RbBe2P3O10 (C2/c) was studied in r²SCAN, where its energy above hull equals 0.0 meV/atom, its cohesive energy equals 5.55 eV/atom and its density equals 2.80 g/cm³.